Calculated properties

O5RuW [No. 38] | PBEsol+DMFT | maximum long-time d-shell magnetic moment in the paramagnetic phase: 0.191 μ_B | highest instantaneous on-site magnetic moment of the d electrons: 1.544 μ_B | ratio of the quasiparticle effective mass to the band mass: 1.193
Bi2Se2SnTe2 [No. 160], (0001) plane strained biaxially by +1.6% | rVV10 | a-axis length: 4.453 Å | unit cell dimension c: 40.40 Å | crystallographic density Dx: 6.819 g/cc | average nearest-neighbor distance ⟨dNN⟩: 3.026 Å | minimum first-shell distance around Bi: 2.945 Å | maximum first-shell Bi–neighbour separation r_max: 3.270 Å